Simulation summary

Within MACE-MPA-0+D3(BJ) (machine-learned potential), ZrPtS4 (P2/m) (+3% axial strain in the [001] direction) is found to have a strain energy Es of 3.914 meV atom⁻¹ and a uniaxial stress (+ tensile, − compressive) of 1.974 GPa.

Within LDA, WReS2Se2 (P-6m2) is found to have a mean density of states in a window of roughly ±0.2 eV centred on EF of 0.483 states/eV per atom.

Cs2V4O9 (P42/m) was studied in r2SCAN, where its maximum site-projected spin moment equals 1.050 μB.

Within PBE, Sb2AsPO10 (C2) (-0.75% axial strain in the [001] direction) is found to have a lattice parameter a of 6.857 Å, a unit cell dimension b of 8.483 Å, a c-axis lattice parameter of 7.135 Å, a ρ_calc of 4.510 g/cc, an average nearest-neighbour interatomic distance of 1.721 Å and a min. As–1NN distance of 1.707 Å.